Task: estimate the transition-state theory on r2SCAN+rVV10 result for the reaction [C6H6N]* + GaMe3 → Me* + [C6H6N]GaMe2 (GaMe3 = trimethylgallium) at a full inhibitor layer of aniline (bound by aniline + OH* → C6H6N* + H2O; 4.5 per nm²) on amorphous Al2O3 with 7.2 OH per nm² (1.11 nm² cell, gas at 10 Pa) (remark: not checked against measurements; from a constrained structure, not a true saddle; one patch of a glass that a learned potential made; the slab has a lower form; with estimated vibrations).
Answer: log10 of the pre-exponential factor for the reaction from the adsorbed state in s⁻¹ at 250 °C 8.5 and base-10 logarithm of the unimolecular rate constant from the adsorbed state in s⁻¹ at 250 °C -14.9

Task: estimate the r²SCAN result for the polar Pca2₁ phase of ZrO2 with 12.5 cat.% Gd and 12.5 cat.% Ta (zero pressure, single Zr24Gd4Ta4O64 SQS realization, uniform (no nucleation or domain walls) switching through the tetragonal phase) (remark: the same calculation in r2SCAN+rVV10 missed its lab check; real films switch at far lower fields).
Answer: E_c,int from the path's maximum slope, forward direction 5.7 MV/cm and intrinsic coercive field from the maximum slope of the switching path, backward 7.5 MV/cm